Calculated properties

Q: What does PBEsol+DMFT give for A15 V₃Sb?
A: The largest persistent d-electron local moment in the paramagnet is 0.184 Bohr magnetons and the largest instantaneous d-shell magnetic moment is 1.907 Bohr magnetons.

Task: estimate the PBEsol+DMFT result for neutral helium at an interstitial site (Heᵢ) in tetragonal K₂AgCuF₆ [I4/mmm] (periodic cell with 30 atoms).
Answer: largest persistent d-electron local moment in the paramagnet 0.692 Bohr magnetons and largest instantaneous d-shell magnetic moment 0.990 Bohr magnetons

Q: What does PBEsol+DMFT give for the (001) surface of IrCo2 [C2/m] (11.6 Å film)?
A: The largest persistent d-electron local moment in the paramagnet is 0.911 Bohr magnetons, the largest instantaneous d-shell magnetic moment is 1.683 Bohr magnetons and the ratio of the quasiparticle effective mass to the band mass is 2.089.

Q: What does PBEsol+DMFT give for a (110)-oriented tetragonal Fe₄PtPd₂Ni₃ surface [P4mm] (3.7 Å slab)?
A: The largest persistent d-electron local moment in the paramagnet is 2.907 Bohr magnetons and the largest instantaneous d-shell magnetic moment is 3.011 Bohr magnetons.

Task: estimate the PBEsol+DMFT result for a neutral Te vacancy (site 1 of 4) in VPt3Te8 [P-3m1] (36-atom cell).
Answer: largest persistent d-electron local moment in the paramagnet 2.602 Bohr magnetons and largest instantaneous d-shell magnetic moment 2.928 Bohr magnetons

Task: estimate the PBEsol+DMFT result for a (100)-oriented orthorhombic ZrMoGe surface [Pnma] (3.5 Å slab).
Answer: largest persistent d-electron local moment in the paramagnet 0.160 Bohr magnetons, largest instantaneous d-shell magnetic moment 1.811 Bohr magnetons and ratio of the quasiparticle effective mass to the band mass 1.084

Q: What does PBEsol+DMFT give for orthorhombic RuAgCuO₄ [Imma]?
A: The largest persistent d-electron local moment in the paramagnet is 2.294 Bohr magnetons and the largest instantaneous d-shell magnetic moment is 2.621 Bohr magnetons.

Task: estimate the PBEsol+DMFT result for YNi2In [R-3m].
Answer: largest persistent d-electron local moment in the paramagnet 0.066 Bohr magnetons, largest instantaneous d-shell magnetic moment 0.976 Bohr magnetons and ratio of the quasiparticle effective mass to the band mass 1.236

Task: estimate the PBEsol+DMFT result for cubic KNaMnH₆ [F-43m].
Answer: largest persistent d-electron local moment in the paramagnet 3.252 Bohr magnetons and largest instantaneous d-shell magnetic moment 3.409 Bohr magnetons

Q: What does PBEsol+DMFT give for niobium replacing silicon (NbSi) in L21 MnCo₂Si (substitution level 1/8)?
A: The largest persistent d-electron local moment in the paramagnet is 3.387 Bohr magnetons and the largest instantaneous d-shell magnetic moment is 3.568 Bohr magnetons.

Task: estimate the PBEsol+DMFT result for a (010)-oriented wolframite nickel tungsten oxide surface (16.9 Å slab) (remark: not the ground state).
Answer: largest persistent d-electron local moment in the paramagnet 1.882 Bohr magnetons and largest instantaneous d-shell magnetic moment 1.918 Bohr magnetons

Q: What does PBEsol+DMFT give for a neutral tin monovacancy (VSn) in rhombohedral Ag₂CoSn₃Se₈ [R-3m] (periodic cell with 28 atoms)?
A: The largest persistent d-electron local moment in the paramagnet is 0.123 Bohr magnetons and the largest instantaneous d-shell magnetic moment is 1.360 Bohr magnetons.

Task: estimate the PBEsol+DMFT result for C38-type manganese aluminum germanide.
Answer: largest persistent d-electron local moment in the paramagnet 1.797 Bohr magnetons and largest instantaneous d-shell magnetic moment 2.487 Bohr magnetons

Q: What does PBEsol+DMFT give for a neutral zirconium monovacancy (VZr) in tetragonal CaZrFe₄Si₄ [P4/mmm] (periodic cell with 40 atoms)?
A: The largest persistent d-electron local moment in the paramagnet is 0.524 Bohr magnetons and the largest instantaneous d-shell magnetic moment is 1.751 Bohr magnetons.

Task: estimate the PBEsol+DMFT result for Mn4Rh4CoIr3Si4 [P-43m].
Answer: largest persistent d-electron local moment in the paramagnet 3.748 Bohr magnetons and largest instantaneous d-shell magnetic moment 3.873 Bohr magnetons

Task: estimate the PBEsol+DMFT result for a (110)-oriented tetragonal Fe₂PtPdNi₂ surface [P4/mmm] (3.7 Å slab).
Answer: largest persistent d-electron local moment in the paramagnet 2.893 Bohr magnetons and largest instantaneous d-shell magnetic moment 2.994 Bohr magnetons